Simulation summary

[PET-OMat-S (machine-learned potential)] Sc-Ti-In-Al compound ScTiInAl (I4/mmm): formation energy = -0.3 eV/atom